Calculated properties

With DFT-r2SCAN, we obtain for P4Ti7 in C2/m a bulk modulus B of 159 GPa.

With r²SCAN+rVV10, we obtain for AgGa5Te8 in P-42m a bulk modulus B of 35.3 GPa.

Calculations on O6Pt2RhZn in Cmmm with DFT-r2SCAN yield a bulk modulus B of 218 GPa.

With DFT-r2SCAN, we obtain for La5TeZn2 in I4/mcm a bulk modulus B of 39.6 GPa.

Calculations on AsBiTi2Zr2 in I4mm with DFT-r2SCAN yield a bulk modulus B of 118 GPa.

With r²SCAN+rVV10, we obtain for AuMgRbSe2 in Cmme a bulk modulus B of 25.3 GPa.

With DFT-r2SCAN, we obtain for Ba2FO3Rh in P4/nmm a bulk modulus B of 93.5 GPa.

Calculations on ZrMo2O8 in Pmn21 with DFT-r2SCAN yield a bulk modulus B of 54.8 GPa. Experimentally, ZrMo2O8 (α, P-31c) has a bulk modulus of 17 GPa.

Calculations on AgGaSe4Sn in I-4 with r²SCAN+rVV10 yield a bulk modulus B of 34.0 GPa.

With DFT-r2SCAN, we obtain for BaGa2Ge2O8 in C2/c a bulk modulus B of 72.9 GPa.

With DFT-r2SCAN, we obtain for Ca2Sr in I4/mmm a bulk modulus B of 15.2 GPa.

Calculations on hexagonal tungstia in P63/mcm with DFT-r2SCAN yield a bulk modulus B of 140 GPa. In the lab, WO3 (P21/c) shows a bulk modulus of 27 GPa.

Calculations on NaO5PTi in P21/c with DFT-r2SCAN yield a bulk modulus B of 91.7 GPa.

Calculations on AlO4SiTl in Pnma with DFT-r2SCAN yield a bulk modulus B of 50.9 GPa.

Calculations on N2SiSr in Cmce with DFT-r2SCAN yield a bulk modulus B of 114 GPa.

Calculations on YBiF6 in Fm-3m with DFT-r2SCAN yield a bulk modulus B of 73.2 GPa.

Calculations on Au3Pd12Ti in P4/mmm with DFT-r2SCAN yield a bulk modulus B of 179 GPa.

With r²SCAN+rVV10, we obtain for Ba7Bi2O2Sn in I4/mmm a bulk modulus B of 38.0 GPa.

With DFT-r2SCAN, we obtain for Ba8CaB6N12 in Pm-3m a bulk modulus B of 68.7 GPa.

With DFT-r2SCAN, we obtain for B2CsO6Ta in Pmn21 a bulk modulus B of 87.1 GPa.

Calculations on KMo6S8 in R-3 with DFT-r2SCAN yield a bulk modulus B of 43.2 GPa.

With DFT-r2SCAN, we obtain for Zn2GeSiAs4 in I-42m a bulk modulus B of 73.2 GPa.

With DFT-r2SCAN, we obtain for RuO2 (ruthenia) in Pa-3 a bulk modulus B of 264 GPa. When it is measured, the bulk modulus is 399 GPa (cubic Pa-3).

Calculations on B2Ru3Zr in P6/mmm with DFT-r2SCAN yield a bulk modulus B of 267 GPa.